Q: What does HSE06@PBE give for a GaAlAsSb(11-20) slab (#156) (6.2 Å film)?
A: The electron affinity is 4.42 eV.